YNiC2 (space group Amm2), (0 1 0) surface, 9.0 Å film; MACE-MPA-0 (machine-learned potential); surface formation energy 2.12 J m⁻²